Calculated properties

Compound; System; Functional; Remark; net growth per cycle (GPC) of Ni at 200 °C [atoms/nm²]
thermal Ni ALD on Ni(111) with CpNi(allyl) dosed before O3; doses: 10 Pa for 2 s then 100 Pa for 10 s, with 5 s purges; a mean-field microkinetic model on r²SCAN+rVV10//rev-vdW-DF2 (worse than guessing on published processes); "this model missed its lab check; the growth of metal is probably false, as such processes give oxides; the model has no sink for the precursor's carbon, so any that stays limits growth; saturation is unsure, as dense layers rebuild the surface; no growth of Ni, with solid NiO favoured; that may be false, as this functional puts deposition too far uphill"; 0.00